First-principles data

| Formula | Space group | Functional | Mean atomic volume [Å3/atom] |
|---|---|---|---|
| InCaF₆ | Fm-3m | DFT (PBEsol) | 19.9 |